Calculations on Zr3PtPd2Al3 (P-62m) with HSE06 yield a computed band gap of 0.00 eV. With r²SCAN, we obtain for a manganese dopant on a cobalt site (Mn$_\text{Co}$) in Sc$_2$RuCo (P4/mmm) (1 out of 8) an electronic DOS in a window of about ±0.4 eV centered on the Fermi energy of 0.576 states/eV per atom, a DOS spin polarization near E$_F$ of -26.75 %, a net spin magnetisation per cell of 5.867 Bohr magnetons and a largest local spin magnetic moment μ$_{spin}$ of 3.725 Bohr magnetons. Calculations on the (100) face of Ta$_3$Pd (Cmmm) (t$_{film}$ = 3.4 Å) with EAM (force field) yield a surface energy σ of 2.30 J m⁻². With PBEsol, we obtain for a lead dopant on a lithium site (Pb$_\text{Li}$) (6-fold site) in Li$_4$NCl (C2/m) (-1.5% biaxial strain in the (10-10) plane (indexed on the ordered cell), 1 in 16) a net spin magnetisation per cell of 1 Bohr magnetons and a largest local spin magnetic moment μ$_{spin}$ of 0.174 Bohr magnetons. With HSE06, we obtain for the (11-20) surface of CdGaSbSe (R3m) (19.4 Å film) a computed min. direct gap of 1.339 eV. With HSE06, we obtain for a neutral fluorine interstitial (F$_\text{i}$) in Ba$_2$F$_2$BrI (P4mm) (supercell of 24 atoms) a computed width of the largest electronic gap close to E$_F$ of 4.275 eV and a computed energy of the lowest unoccupied state relative to the highest occupied state of 0.000 eV. With PBEsol, we obtain for the (001) face of Pt$_2$Pd$_5$ (C2/m) (t$_{film}$ = 18.2 Å) a surface energy σ of 2.05 J m⁻². With r²SCAN, we obtain for the (11-20) face of Y$_2$Ni$_2$Te (P-6m2) (t$_{film}$ = 6.0 Å) a surface energy σ of 1.19 J m⁻². With PBEsol, we obtain for the (10-10) surface of HfNi3Zn2 (P-3m1) (7.2 Å film) a WF of 4.05 eV. With WC, we obtain for neutral antisite zirconium on the tungsten sublattice (Zr$_\text{W}$) in ZrTiW$_2$Si$_8$ (C222) (pure-element reservoirs, 24-atom supercell) (remark: doubtful: it includes the strain energy of another functional's geometry) a defect formation energy of -0.81 eV. Calculations on an aluminum dopant on a germanium site (Al$_\text{Ge}$) (next to 2 C and 2 Ge) in Ge$_4$SiC (I-4m2) (1 out of 20) with r²SCAN yield a substitutional energy of -0.73 eV. Calculations on a neutral vacant platinum site (Va$_\text{Pt}$) (next to 6 Pt and 6 Rh) in Rh$_3$Pt$_5$ (I4/mmm) (supercell of 32 atoms) with N12 yield an electronic DOS in a window of about ±0.4 eV centered on the Fermi energy of 1.612 states/eV per atom.